{"compound": "alpha-cristobalite SiO₂ (101) surface carrying 4.9 × 10¹⁴ single silanols/cm²", "system": "band of the antisymmetric Si-C stretch of CH3 bonded to Si (mixed with the rock of CH3 bonded to Si; skeletal bend at Si bonded to two C, N and O; one mode per cell) at the reacting site after the step O-H* + SiMe3(NC4H8) → O-SiMe2(NC4H8)* + CH4, cell covering 1.6 square nanometres", "method": "rev-vdW-DF2", "remark": "such values missed their lab check in r2SCAN+rVV10; the product may have lower forms", "harmonic frequency [cm^-1]": 788}
{"compound": "Si(100)-(2×1) surface made up of H–Si–Si–OH dimers with all OH groups on one side of the row", "system": "band of the skeletal bend at Mo bonded to four O (mixed with the motion of the slab's own bonds; one mode per cell) at the reacting site after the step O-H* + O-MoO2Cl* → (O)2MoO2* + HCl (earlier: MoO2Cl2 binds at O-H and loses Cl as HCl), cell covering 1.2 square nanometres", "method": "rev-vdW-DF2", "remark": "the product may have lower forms; less sure, as it couples to atoms that were held", "harmonic frequency [cm^-1]": 324}
{"compound": "polar orthorhombic hafnium(IV) oxide", "space_group": "No. 29", "system": "Si_Hf-Al_Hf pair, charge -1, C1 symmetry, local vibrational mode: the 3rd highest of 3", "method": "RPBE at r2SCAN's lattice", "remark": "its lab check passed, but had no case like this; may lie within the host's longitudinal optical band", "harmonic vibrational frequency [cm^-1]": 806}